Computed values

We ran PW6B95-D3(BJ)//ωB97X-D3(BJ) on the WF5 + HF abstraction channel of the gas-phase H + WF6 reaction (remark: the same calculation in ωB97M-V missed its lab check on activation energies; strong spin-orbit coupling is left out) and found that its 298 K activation enthalpy for the doublet channel measured from the separated-reactant asymptote is 53.0 kJ mol⁻¹.

When the gas-phase reaction BH2Br → BBr + H2 is calculated with ωB97M(2)//PBE0-D3(BJ) (remark: the same calculation in ωB97M-V missed its lab check on main-group barriers), the ΔH‡(298 K), single step is 384.8 kJ mol⁻¹.

When the gas-phase reaction Ti(OMe)3(OEt) → Ti(OH)(OMe)3 + C2H4 is calculated with ωB97M(2)//PBE0-D3(BJ) (remark: not checked against measurements), the one-step activation enthalpy at 298 K is 263.3 kJ mol⁻¹.

We ran r²SCAN-D4//PBE0-D3(BJ) on the gas-phase reaction Pt(acac)2 + H2 → PtH(acac) + Hacac (acac: acetylacetonato) (remark: not checked against measurements; the saddle lies below the separated products; oxidative addition wasn't searched) and found that its single-step enthalpy of the transition state relative to separated reactants at 298 K is 136.5 kJ mol⁻¹.